formula	space group	case	theory	remark	result
gaseous NHEt	-	name: ethylaminyl radical	binary-encounter-Bethe (BEB) theory on G0W0 levels//ωB97X-D3(BJ)	not checked against measurements	electron-impact TICS at 12 eV 0.163 Å²; electron-impact TICS at 15 eV 0.846 Å²; electron-impact TICS at 20 eV 2.60 Å²; electron-impact TICS at 30 eV 5.33 Å²; electron-impact TICS at 50 eV 7.66 Å²; electron-impact TICS at 70 eV 8.20 Å²
aqueous cleavage of the Ge-Ge bond of GeH(GeH3)(OH)-GeH3 (a cluster model of germanium) by HF with H3O⁺	-	explicit solvation by 3 extra waters, 1 molar etchant in preassociated form, associative channel	ωB97M-V/C-PCM//B3LYP-D4	this method missed its lab check; in ωB97M-V/SMD it lies below a neighboring minimum, so is no barrier from that side	G(TS3, H transfer) − G(isolated reactants) at 25 °C 156.0 kJ mol⁻¹
OH/H-terminated Si(100)-(2×1) (one of each per dimer, all OH on the same side of the dimer row)	-	C atom (in C6H19AlN3; bonded to 3 H and N; C-N 1.48 Å; one of 2 alike) of reacted Al(NMe2)3 (turned into C6H19AlN3 (with H from the slab, on O)), adsorbed at an areal density of 0.85/nm²	r2SCAN ΔSCF on r2SCAN+rVV10 geometries	not checked against measurements; the surface is metastable, as it has a lower form; other products may be lower	C 1s core-level shift vs. C bonded to 3 H and N in gaseous tris(dimethylamido)aluminum 0.12 eV; initial-state part of the C 1s shift (relative to C bonded to 3 H and N in gaseous Al(NMe2)3) 1.25 eV; final-state (screening) part of the C 1s shift (relative to C bonded to 3 H and N in gaseous Al(NMe2)3) -1.13 eV
pristine GaAs(110)	-	gain peak (mostly the antisymmetric deformation of CH3 bonded to Si) in the infrared difference spectrum (after less before, reacting groups only, field normal to the surface, 20 cm-1 line width) of the step SiMe3(NMe2) → SiMe3* + NMe2*, lateral cell size 1.4 nm²	r2SCAN+rVV10	the product may have lower forms	harmonic vibrational wavenumber ν̃ 1433 1/cm
cation–anion codoped Pca2₁ Hf0.5Zr0.5O2 (Y on 12.5% of cation sites, F on 6.25% of anion sites)	-	zero external stress, one special quasi-random Hf14Zr14Y4O60F4 cell, domain-wall-free switching with interchange of the spacer and polar layers	DFT-r2SCAN	the same calculation in r2SCAN+rVV10 missed its lab check; real films switch at far lower fields	theoretical intrinsic coercivity from the steepest slope of the polarization-reversal path, forward 11.5 MV/cm; intrinsic coercive field from the maximum slope of the switching path, backward 3.8 MV/cm
a-InGaZnO (In:Ga:Zn = 1:1:2)	-	Zn atom (bonded to 4 O; 3.82 Å from the defect) at interstitial H (charge +1; as a hydroxyl; nearest metals Zn at 2.4 Å, Zn at 2.6 Å, Zn at 2.8 Å, Ga at 2.9 Å and In at 3.0 Å)	DFT-r2SCAN	such values missed their lab check; a learned potential made the glass; includes a lasting rearrangement of the glass	⁶⁷Zn NQCC (C_Q) 20.3 MHz; electric-field-gradient (EFG) asymmetry η 0.71
hydroxylated m-HfO2(001) at a bridging OH coverage of 7.6 nm⁻²	-	surface Hf atom (bonded to 6 O, and to Cl of the adsorbate; 1.1 Å below the adsorbate-free surface's top heavy atom) beside the adsorbed product of the step O-H* + Si2Cl6 → O-Si(SiCl3)Cl2* + HCl (SiCl3 = trichlorosilyl), adsorbed at an areal density of 0.95/nm²	r2SCAN+rVV10	the product may have lower forms	shortest Hf–O bond 1.98 Å; max. Hf-O bond distance 2.28 Å; bond length between surface Hf and adsorbate Cl 2.68 Å
NbSi2	P6222, no. 180	gallium dopant on a silicon site (Ga_{Si})	DFT-r2SCAN	not checked against measurements	heat of solution of gallium (references: bulk Ga and bulk Si) 0.36 eV
luzonite-type AlAs4Ga3	-	calcium dopant on a gallium site (Ca_{Ga}), ordered alloy, under the most favorable growth conditions for the defect, Δμ_Ca = -2.56 eV and Δμ_Ga = -0.87 eV relative to the elemental phases	r2SCAN with HSE06 band edges	the defect may not keep this charge in a larger cell; not checked against measurements	formation energy E_f of the defect with charge +1 for a Fermi level at the top of the valence band 3.04 eV
zinc-blende GaSb	F-43m	vacancy of Ga, net spin 1 μB at charge -2 and 0 μB at charge -3	DFT-r2SCAN	depends on the cell's size; from an extrapolated curve; such barriers missed their lab check, and real ones can be far lower	classical hole-capture energy barrier from the crossing of the configuration-coordinate curves, initial charge -3 1.13 eV
P-doped ZnO (P63mc, 1.39% of Zn sites substituted, 5.9×10²⁰ cm⁻³)	-	neutral dopants in a periodic supercell, lattice constants fixed at the undoped r2SCAN values, 3m site symmetry, without SOC	LAK on r2SCAN geometries	the same calculation in HSE06 missed its lab check	optical effective mass for E ∥ c (pure host, rigid bands, equal electron count) 0.508 mₑ; optical effective mass perpendicular to the c axis (undoped host, rigid bands, same electron concentration) 0.526 mₑ
HBr on the clean (11-20) surface of 4H-polytype SiC	-	associative (non-dissociative) adsorption at 0.93 nm⁻²	ωB97M-V//r2SCAN+rVV10	the same calculation in r2SCAN+rVV10 missed its lab check; at best metastable, as a reacted form is lower in r2SCAN+rVV10	energy of adsorption, negative when adsorption is favorable -0.60 eV
β-Si3N4(0001) with surface densities of 6.0 nm⁻² for NH2 and 6.0 nm⁻² for NH	-	band of the symmetric N-H stretch of weakly hydrogen-bonded NH2 bonded to Hf and Si (one mode per cell) at the reacting site before the step N-HfCl3* + N2H4 → N-HfCl2(NHNH2)* + HCl (earlier: HfCl4 binds at N-H and loses Cl as HCl), lateral cell size 1.5 nm²	r2SCAN+rVV10	not checked against measurements	infrared band strength per cell for out-of-plane polarisation 0.0 km/mol
parallel bilayer of WSi2N4 in AbBcBbA AbBcBbA stacking	-	out-of-plane pressure of 1 GPa, stacking labeled bottom to top, anions in uppercase	DFT (LDA)	not checked against measurements	energy (enthalpy) relative to AbBcBbA BcCaCcB stacking 67.34 meV per unit cell; d_int (distance between the layers' facing atomic planes) 3.401 Å
amorphous In-Ga-Zn oxide (In:Ga:Zn = 3:1:2)	-	H on metal at an O vacancy holding two H (charge 0)	DFT-r2SCAN	such values missed their lab check, which had only other elements; a learned potential made the glass; some sites include a lasting rearrangement of the glass	average absolute value of C_Q(²H) across 16 sites 0.057 MHz; minimum magnitude of the ²H quadrupolar coupling constant C_Q over 16 sites 0.024 MHz; largest ²H NMR quadrupolar coupling magnitude C_Q in a set of 16 sites 0.088 MHz; standard deviation (1σ) of the magnitude of the ²H quadrupolar coupling constant C_Q over 16 sites 0.016 MHz; mean magnitude of the nuclear quadrupole coupling constant C_Q of ²H over the 6 sites bonded to 2 In 0.055 MHz; ²H NQCC magnitude abs(C_Q), averaged over the 3 sites where it is bonded to 1 In and 1 Zn 0.068 MHz
N2OSi2	Cmc21, no. 36	vanadium dopant on a silicon site, charge 0, spin 1/2, about C1 symmetry, nucleus: Si with 1 O at 1.62 Å and 3 N at 1.70 to 1.73 Å, 3.01 Å from the atom with the most spin	r2SCAN on HSE06 geometries	-	net spin within the atom's Voronoi cell 0.004 electrons
gallium zinc oxide (amorphous, 1 Ga per 1 Zn)	-	Zn atom (bonded to 4 O; 2.43 Å from the defect) at interstitial H (charge +1; as a hydroxyl; nearest metals Zn at 2.4 Å, Ga at 2.4 Å, Zn at 2.4 Å, Ga at 2.6 Å and Zn at 3.0 Å)	HSE06 on r2SCAN geometries	such values missed their lab check; a learned potential made the glass	⁶⁷Zn NQCC (C_Q) 32.2 MHz
CH3N(CH3)CH2CHCH2 adsorbed on Al/Cu-terminated θ-CuAl2(101)	-	-	optB88-vdW//rev-vdW-DF2	the same calculation in rev-vdW-DF2 missed its lab check on binding energies	G_ads (harmonic), 10 Pa, 200 °C -0.01 eV; G_ads (harmonic), 10 Pa, 300 °C 0.29 eV; G_ads (harmonic), 10 Pa, 400 °C 0.59 eV
cubic CeO2	-	scandium dopant on a cerium site (Sc_{Ce}), total magnetic moment 1 μB for q = 0 and 0 μB for q = -1	r2SCAN + one-dimensional multiphonon theory with HSE06 coupling	from an extrapolated curve; such values missed their lab check badly, and real capture can be far faster	direct multiphonon-emission cross section for valence-band hole capture at 300 K, q = -1 1.2e-15 cm²
interstitial Ir in amorphous Zr2Al2O7	-	Fermi energy at midgap	r2SCAN+rVV10 on r2SCAN geometries	not checked against measurements; a learned potential made the glass	energetically favored charge state 1 e
alpha-quartz SiO2	P3221	Ge on Si's site next to interstitial Na, net spin 0 μB at charge +1 and 1 μB at charge 0, in a metastable form at charge +1	DD-r2SCAN	one charge is never the lowest (negative U); one vibration describes it poorly; from an extrapolated curve; such barriers missed their lab check, and real ones can be far lower	ΔEb for electron capture, q = +1 (classical, from potential energy curves along the configuration coordinate) 0.00 eV; non-radiative electron-capture barrier by Marcus theory, starting from charge state +1 0.00 eV; Marcus barrier for hole capture in charge state 0 1.66 eV
a 2-atom Nb cluster on monolayer WS2	-	lowest form found, unreacted with the surface	r2SCAN+rVV10	this method missed its lab check; the intact adatom is only metastable	binding energy per atom relative to isolated adatoms (positive = bound) 1.03 eV; single-atom removal energy, referenced to an isolated adatom on the surface 2.07 eV
P on Ge's site near the interface of GeO2 on Ge(001)	-	3.6 Å into the Ge from interface 1	HISS	one site in one model; shallow levels aren't counted	equilibrium charge state at EF = E_VBM of Ge 1 e; stable defect charge at the n-type limit of the Ge gap (EF = E_CBM) -1 e
gaseous Fe(CO)4(PMe3)	-	name: tetracarbonyl(trimethylphosphine)iron	G0W0@ωB97X-D3(BJ)//ωB97X-D3(BJ)	not checked against measurements	ionisation energy of occupied level 1, counted from the highest, degenerate levels grouped 7.5 eV; ionisation energy of occupied level 2, counted from the highest, degenerate levels grouped 8.6 eV; ionisation energy of occupied level 3, counted from the highest, degenerate levels grouped 10.6 eV; ionisation energy of occupied level 4, counted from the highest, degenerate levels grouped 12.7 eV; ionisation energy of occupied level 5, counted from the highest, degenerate levels grouped 14.0 eV; ionisation energy of occupied level 6, counted from the highest, degenerate levels grouped 14.2 eV